DFT results

HSE06 on r²SCAN+rVV10 geometries run on wurtzite AlN with Lu on 8.33% of the cation sites, (0001) film at +1% biaxial strain, one quasi-random Al44Lu4N48 cell, uniform polarization reversal through the layered hexagonal structure (remark: not checked against measurements) finished: energy barrier for polarization reversal = 330.7 meV per formula unit
HSE06 on r²SCAN+rVV10 geometries run on Pca2₁ HfO2 with 18.8% Ti on the cation sites, zero stress, one Hf26Ti6O64 SQS supercell, coherent switching, oxygen moving across the cation planes, Pbcm pathway (remark: not checked against measurements) finished: energy barrier for polarization reversal = 145.1 meV per formula unit
r2SCAN meta-GGA run on wurtzite GaN with 16.7% Gd on the cation sublattice, unstressed, one Ga40Gd8N48 SQS, +P to −P along the lowest unconstrained path located, 48 f.u. switched (remark: not checked against measurements) finished: energy barrier for polarization reversal = 85.2 meV per formula unit
HSE06 on r²SCAN+rVV10 geometries run on wurtzite AlN with 25% Nd on the cation sublattice, unstressed, one Al36Nd12N48 SQS, +P to −P along the lowest unconstrained path located, 48 f.u. switched (remark: not checked against measurements) finished: energy barrier for polarization reversal = 50.3 meV per formula unit
r2SCAN meta-GGA run on polar orthorhombic (Pca21) Hf0.5Zr0.5O2 with La on 6.25% of the cation sites and compensating vacancies on 1.56% of the O sites, (001) film at +1% biaxial strain, one quasi-random Hf15Zr15La2O63 cell, lowest unconstrained path found for polarization reversal in 32 formula units (remark: not checked against measurements) finished: energy barrier for polarization reversal = 17.0 meV per formula unit
DFT-LDA run on polar Pca2₁ phase of Hf0.5Zr0.5O2 with 6.25 cat.% Gd and compensating vacancies on 1.56% of O sites, ε = -2% (biaxial), (001) film, Hf15Zr15Gd2O63 SQS supercell, uniform P reversal, spacer and polar layers trading places (remark: not checked against measurements) finished: energy barrier for polarization reversal = 43.3 meV per formula unit, energy difference between the reversed and initial states at fixed dopant positions = 26.2 meV per formula unit, ferroelectric polarization Ps along c, half of the total reversal 2P_s = 55.5 μC/cm²
HSE06 on r²SCAN+rVV10 geometries run on polar orthorhombic (Pca21) ZrO2 with Gd on 3.12% of the cation sites and Nb on 3.12% of the cation sites, stress-free, one quasi-random Zr30GdNbO64 cell, uniform polarization reversal with oxygen crossing the cation planes, through Pbcm (remark: not checked against measurements) finished: energy barrier for polarization reversal = 160.4 meV per formula unit
DFT-LDA run on polar orthorhombic (Pca21) HfO2 with Sc on 6.25% of the cation sites and compensating vacancies on 1.56% of the O sites, (001) film at -3% biaxial strain, one quasi-random Hf30Sc2O63 cell, uniform polarization reversal with oxygen crossing the cation planes, through Pbcm (remark: not checked against measurements) finished: energy barrier for polarization reversal = 121.6 meV per formula unit, energy difference between the reversed and initial states at fixed dopant positions = 1.6 meV per formula unit, ferroelectric polarization Ps along c, half of the total reversal 2P_s = 67.1 μC/cm²